Computed values

r2SCAN+rVV10 gives the band of the symmetric N-H stretch of weakly hydrogen-bonded NH2 bonded to Si (one mode per cell) at the reacting site after the step N-H* + SiMe3Cl → N-SiMe2Cl* + CH4 on (0001) face of beta-Si$_{3}$N$_{4}$ carrying 6.0 NH$_{2}$ sites and 6.0 NH sites per nm² (1.5 nm² cell) (remark: such values missed their lab check in r2SCAN+rVV10; the product may have lower forms; rough for a hydrogen-bonded group) an anharmonicity-corrected wavenumber (Morse model) of 3331 1/cm. r2SCAN+rVV10 predicts that the band of the O-H stretch of hydrogen-bonded OH bonded to two Hf (the higher in wavenumber of 2 such; one mode per cell) at the reacting site after the step O-H* + HfI4 → O-HfI3* + HI on hydroxylated m-HfO$_{2}$($\bar{1}$11) (2.3 terminal OH and 2.3 μ-OH per nm²) (1.3 nm² cell) (remark: such values missed their lab check in r2SCAN+rVV10; the product may have lower forms; rough for a hydrogen-bonded group) has an anharmonicity-corrected wavenumber (Morse model) of 3329 1/cm. r2SCAN+rVV10 predicts that the band of the symmetric N-H stretch of weakly hydrogen-bonded NH2 bonded to Al (3 modes per cell) at the reacting site after the step N-H* + HfCl4 → N-HfCl3* + HCl on AlN(10$\bar{1}$0) with all Al on-top sites singly occupied by NH$_{2}$ and all N on-top sites by H (0.9 nm² cell) (remark: noisy force constants; the product may have lower forms; rough for a hydrogen-bonded group) has an anharmonicity-corrected wavenumber (Morse model) of 3312 1/cm. r2SCAN+rVV10 gives the band of the O-H stretch of hydrogen-bonded OH bonded to Si (the highest in wavenumber of 3 such; one mode per cell) at the reacting site after the step O-H* + Hf(NEtMe)4 → O-Hf(NEtMe)3* + HNEtMe on a-SiO$_{2}$ surface at a coverage of 4.1 OH/nm² (1.5 nm² cell) (remark: such values missed their lab check in r2SCAN+rVV10; one small patch, and a learned potential made the glass; the product may have lower forms; rough for a hydrogen-bonded group) an anharmonicity-corrected wavenumber (Morse model) of 3196 1/cm. r2SCAN+rVV10 predicts that the band of the O-H stretch of weakly hydrogen-bonded OH bonded to two Zr (one mode per cell) at the reacting site after the step O-H* + MoO2Cl2 → O-MoO2Cl* + HCl on hydroxylated monoclinic ZrO2(-111), with 4.5 bridging OH per nm² (1.3 nm² cell) (remark: such values missed their lab check in r2SCAN+rVV10; the product may have lower forms; rough for a hydrogen-bonded group) has an anharmonicity-corrected wavenumber (Morse model) of 3485 1/cm. r2SCAN+rVV10 gives the band of the O-H stretch of hydrogen-bonded OH bonded to two Al (the lower in wavenumber of 2 such; one mode per cell) at the reacting site after the step O-H* + O-MoF5* → (O)2MoF4* + HF (earlier: MoF6 binds at O-H and loses F as HF) on hydroxylated α-Al$_{2}$O$_{3}$(0001) surface with 15.3 bridging OH groups per nm² (1.4 nm² cell) (remark: such values missed their lab check in r2SCAN+rVV10; the product may have lower forms; rough for a hydrogen-bonded group) an anharmonicity-corrected wavenumber (Morse model) of 3371 1/cm. r2SCAN+rVV10 gives the band of the O-H stretch of weakly hydrogen-bonded OH bonded to three Mg (one mode per cell) at the reacting site after the step O-H* + MoO2Cl2 → O-MoO2Cl* + HCl on hydroxylated MgO(111), with 13.1 bridging OH per nm² (0.9 nm² cell) (remark: such values missed their lab check in r2SCAN+rVV10; the product may have lower forms; rough for a hydrogen-bonded group) an anharmonicity-corrected wavenumber (Morse model) of 3586 1/cm. r2SCAN+rVV10 predicts that the band of the N-H stretch of hydrogen-bonded NH bonded to two Si (the lower in wavenumber of 2 such; one mode per cell) on amorphous Si2N2O with 1.7 NH2, 3.4 OH and 3.4 NH per nm² (1.2 nm² cell) (remark: such values missed their lab check in r2SCAN+rVV10; one small patch, and a learned potential made the glass; rough for a hydrogen-bonded group) has an anharmonicity-corrected wavenumber (Morse model) of 3222 1/cm.